Formula; Case; Functional; Remark; NH binding energy (positive = bound) vs. the free radical, charge state +1 before and after [eV]; NH binding energy (positive = bound) vs. the free radical, charge state 0 before and after [eV]
an O vacancy with added NH near the interface of amorphous HfO2 on amorphous InGaZn4O7; 0.6 Å into the amorphous InGaZn4O7 from interface 1; HSE; "one site in one model; not checked against measurements"; 3.74; 5.35